In2MoO6 [P42/mnm] by HSE06 → calculated energy band gap 2.3 eV